Simulation summary

Task: estimate the PBEsol result for B2 Sc1 Ta1 (space group Pmn21) ((010) in-plane biaxial strain of +0.75%).
Answer: mean atomic volume 12.0 Å3/atom

Task: estimate the r²SCAN result for Pd3Ir (space group Pm-3m).
Answer: Poisson's ratio ν_H in the Hill approximation 0.326, polycrystalline P-wave velocity 4.952 km s⁻¹, polycrystalline transverse sound velocity 2.517 km s⁻¹ and Debye characteristic temperature from elastic data 342.8 K

Task: estimate the PBE+D3(BJ) result for Re1 S1 Te1 (space group R3m) (cell parameters taken from WSTe).
Answer: density of electronic states g(E) within roughly 0.2 eV on either side of the Fermi level 0.638 states/eV per atom and mean Fermi speed 4.061 10⁵ m/s

Task: estimate the TPSS result for BeZn3O4 (space group I-42m) (remark: doubtful: it includes the strain energy of another functional's geometry).
Answer: enthalpy of formation -1.74 eV/atom

Task: estimate the LDA result for Cd1 S2 Zn1 (space group Cm) (+1% axial strain along [001] at fixed cross-section).
Answer: directionally averaged hole effective mass (harmonic mean) 0.326 mₑ, total energy per atom referenced to zero strain 0.806 meV/atom and stress along the uniaxial loading direction (positive for tension) 1.193 GPa

Task: estimate the MACE-MPA-0 (machine-learned potential) result for Nb1 Y1 (space group Cm) (remark: doubtful: it relaxed to a cell whose proportions differ from the given one's by over 8%).
Answer: lowest zone-centre optic mode frequency (negative when imaginary) 35.74 cm⁻¹

Task: estimate the LDA result for K1 Mg1 Sb1 (space group P4/nmm) ((001) in-plane biaxial strain of -4.5%).
Answer: perpendicular strain ε_⊥ along the (001) normal 3.513 %

Task: estimate the LDA result for As1 F1 Mg2 (space group R-3m) (under 10 GPa).
Answer: mean atomic volume 14.1 Å3/atom

Task: estimate the LDA result for mackinawite (iron(II) sulfide).
Answer: density of electronic states g(E) within roughly 0.2 eV on either side of the Fermi level 0.513 states/eV per atom and mean Fermi speed 3.216 10⁵ m/s

Q: What does PET-OMat-S (machine-learned potential) give for La4Y2O9 (space group C2/m) (-1.5% biaxial strain in the (001) plane)?
A: The total energy per atom referenced to zero strain is 5.209 meV/atom and the average in-plane stress (tensile positive) is -3.606 GPa.

Q: What does optB88-vdW give for indium fluoride (space group R-3c)?
A: The compression modulus is 54 GPa.

Q: What does PBE give for Cs2Sn2Cl3Br3 (space group P-4m2)?
A: The conduction-band effective mass is 0.17 mₑ.

Task: estimate the PET-MAD-S 1.6 (machine-learned potential) result for F1 P2 Rb1 W1 (space group P4/mmm).
Answer: mean atomic volume 19.8 Å3/atom

Q: What does PBE give for ScInN2 (space group R-3m) (remark: doubtful)?
A: The directionally averaged hole effective mass (harmonic mean) is 0.426 mₑ.

Task: estimate the PBE result for In1 N4 Sc2 Y1 (space group I4/mmm).
Answer: conduction-band effective mass 0.32 mₑ

Q: What does r²SCAN give for 2H-gallium phosphide (remark: doubtful: it includes the strain energy of another functional's geometry)?
A: The total energy per atom referenced to the zinc-blende (B3) structure is 9.47 meV/atom.

Q: What does optB86b-vdW give for monoclinic hafnium oxide ((100) in-plane biaxial strain of -1%)?
A: The conduction-band effective mass is 1.52 mₑ.

Q: What does PBEsol give for Cd3 S2 Te1 (space group C2/m) (+1.5% shear deformation between [010] and [100])?
A: The average nearest-neighbour interatomic distance is 2.690 angstrom, the minimum first-shell coordination distance d_min of S is 2.631 angstrom and the longest S–X distance (X = first-shell neighbor) is 2.921 angstrom.

Task: estimate the PBE result for a sheet of VPbPCl (remark: doubtful).
Answer: workfunction 3.83 eV

Task: estimate the PBE result for Si3C2 (space group Imm2) (at 10 GPa).
Answer: a 2.782 angstrom, length of lattice vector b 2.811 angstrom, unit-cell parameter c 28.97 angstrom, D_calc 3.174 g/cm^3, average nearest-neighbour interatomic distance 1.939 angstrom and minimum first-shell coordination distance d_min of Si 1.803 angstrom

Q: What does PBEsol give for Hf3 N4 O6 Zr3 (space group Cm) (remark: doubtful)?
A: The directionally averaged hole effective mass (harmonic mean) is 1.343 mₑ.

Q: What does PBE give for cubic perovskite cesium cadmium fluoride ((111)-plane biaxial strain: +3%, cell clamped out of plane)?
A: The total energy per atom referenced to zero strain is 11.58 meV/atom and the average in-plane stress (tensile positive) is 3.089 GPa.

Task: estimate the CHGNet 0.3.0 (machine-learned potential) result for MnCoFe6 (space group Pmm2).
Answer: mean atomic volume 10.4 Å3/atom

Q: What does SevenNet-l3i5 (machine-learned potential) give for MoCr2Sn6 (space group C222)?
A: The mean atomic volume is 20.6 Å3/atom.